Within r2SCAN+rVV10, the reaction SnCl4(g) + H* → SnCl3* + HCl(g) (exchange with a surface group; the two bonds swap partners) at a surface Si atom on H-terminated Si(110) (1.25 nm² cell) is found to have a length of the new Sn-Si bond in the product of 2.61 Å.